Computed values

LiZnSbO$_4$ (space group I$\bar{4}$) was studied in PBEsol+U, where its electron band mass equals 0.40 m_0.

Within HSE06 hybrid DFT, ZrMoSi (space group P$\bar{6}$2m) is found to have a density of states N(E) averaged over approximately E$_F$ ± 0.2 eV of 0.835 states/eV per atom.

Within r2SCAN+SOC, TaAlSn (space group Imma) is found to have a density of states N(E) averaged over approximately E$_F$ ± 0.4 eV of 0.407 states/eV per atom.

Within GGA-PBEsol, In2GaAlO6 (space group P-6m2) (+2.4% biaxial strain in the (0001) plane, other dimensions held) is found to have a strain-induced change in total energy of 16.06 meV per atom and an average of the two in-plane principal stresses (tension taken as positive) of 9.329 GPa.

Within GGA-PBEsol, KAgF$_6$ (space group R$\bar{3}$m) (P = 4.5 GPa) is found to have a mean atomic volume of 13.0 Å3/atom.

Nb5Ni (space group Cmmm) (at 20 GPa) was studied in PET-MAD-S 1.6 (machine-learned potential) (remark: without LO-TO splitting), where its ω$_{max}$(Γ) equals 285 1/cm.

Nb$_3$TiRh$_2$ (space group P4mm) was studied in PET-OMat-S (machine-learned potential), where its lowest Γ-point phonon frequency excluding acoustic modes (imaginary reported as negative) equals 46.52 1/cm.

K2ZrClI3Br2 (space group Cm) was studied in r2SCAN meta-GGA (remark: doubtful), where its electron band mass equals 1.44 m_0.